At the r2SCAN+rVV10 level, the (111) surface of LaScIr [P4/nmm] shows a surface energy of 1.32 J/m2.
According to r2SCAN, a (111) slab of Zr2NiP [P2_1/m, no. 11] (no spin) has a surface energy of 1.74 J/m2.
According to r2SCAN, a (01-1) slab of Ga7Re(BF4)8 [P1, no. 1] has a surface energy of 0.15 J/m2.
According to r2SCAN, a (001) slab of GdMg2Ru [Cmcm, no. 63] has a surface energy of 0.93 J/m2.
At the r2SCAN+rVV10 level, a (20-1) slab of Y2GaSn [P2_1/m, no. 11] shows a surface energy of 1.29 J/m2.
According to RPBE, a (332) slab of Ni2B [I4/mcm, no. 140] (no spin) has a surface energy of 2.01 J/m2.
According to r2SCAN, a (111) slab of Nb3Mo [Pm-3n, no. 223] has a surface energy of 2.48 J/m2.
At the r2SCAN+rVV10 level, the (100) surface of La3ZrO [Pm-3m] shows a surface energy of 1.10 J/m2.
At the r2SCAN level, a (101) slab of Rh4GeSb3 [Pm, no. 6] shows a surface energy of 1.20 J/m2.
According to r2SCAN, a (101) slab of CeCoAl4 [Pmma, no. 51] has a surface energy of 1.47 J/m2.
According to r2SCAN, a (211) slab of LaMg4Cu2 [P4_2/mnm, no. 136] has a surface energy of 0.93 J/m2.
According to r2SCAN, the (10-10) surface of Cs3Bi2Cl6F3 [P-3m1] has a surface energy of 0.15 J/m2.
According to r2SCAN, a (411) slab of Sr2Al2O5 [Ima2, no. 46] (remark: may be polar) has a surface energy of 1.29 J/m2.
According to r2SCAN, the (101) surface of BaSr4O5 [C2/m] has a surface energy of 0.55 J/m2.
At the r2SCAN level, a (11-1) slab of GaNb(PO4)2(SO4) [Cc, no. 9] (remark: may be polar) shows a surface energy of 0.91 J/m2.
According to r2SCAN, a (103) slab of Pt5Ge2 [P4/mmm, no. 123] (remark: perhaps lowered by a distortion) has a surface energy of 1.38 J/m2.
According to r2SCAN, a (001) slab of TiCo2Al5 [I4/mmm, no. 139] has a surface energy of 1.85 J/m2.
At the r2SCAN level, the (31-2) surface of Ca2PdGa3 [Cm] shows a surface energy of 0.95 J/m2.
According to r2SCAN, a (110) slab of Y3InO [Pm-3m, no. 221] has a surface energy of 1.19 J/m2.
According to r2SCAN, a (001) slab of Hf3TiN [C2/m, no. 12] has a surface energy of 1.90 J/m2.
According to r2SCAN+rVV10, a (112) slab of Cs2TeO4 [Pnma, no. 62] has a surface energy of 0.36 J/m2.
At the r2SCAN+rVV10 level, a (012) slab of TaS5 [P2_1/m, no. 11] shows a surface energy of 0.16 J/m2.
According to r2SCAN, a (51-1) slab of W15RhB16 [C2, no. 5] has a surface energy of 2.31 J/m2.
At the r2SCAN level, a (103) slab of Fe3Ir4 [I4/mmm, no. 139] (remark: perhaps lowered by a distortion) shows a surface energy of 2.47 J/m2.
According to r2SCAN, a (101) slab of W5Ge3 [I4/mcm, no. 140] has a surface energy of 1.56 J/m2.
At the r2SCAN+rVV10 level, a (103) slab of Ge2SiSe6 [I-42d, no. 122] shows a surface energy of 0.57 J/m2.
According to r2SCAN+rVV10, a (111) slab of PdSe [P4_2/m, no. 84] has a surface energy of 0.96 J/m2.
At the r2SCAN level, a (11-21) slab of Zr6O [P-31m, no. 162] shows a surface energy of 1.84 J/m2.
At the r2SCAN level, a (01-12) slab of Fe7RhSe16 [R-3, no. 148] (no spin) shows a surface energy of 0.90 J/m2.
According to r2SCAN+rVV10, a (112) slab of Y2CuSb4 [P-4m2, no. 115] has a surface energy of 0.97 J/m2.
At the r2SCAN+rVV10 level, the (110) surface of Ag2GeTe2S [Cmc21] shows a surface energy of 0.33 J/m2.
At the r2SCAN+U level, the (0001) surface of Ni2Mn3O8 [R-3m] (remark: may be polar) shows a surface energy of 1.32 J/m2.